First-principles data

HSE06 on r²SCAN geometries run on amorphous InGaZnO4 (cooled at 270 K/ps), O atom (bonded to 2 Ga and 1 Zn; 3.36 Å from the defect) at an O vacancy holding two H (charge +2; as one H on metal and a hydroxyl; the missing O was bonded to 3 Zn; nearest metals Zn at 1.8 Å, Zn at 2.2 Å, Zn at 2.5 Å, Zn at 3.2 Å and In at 3.7 Å) (remark: such values missed their lab check; a learned potential made the glass) finished: ¹⁷O NMR quadrupolar coupling parameter C_Q = 4.52 MHz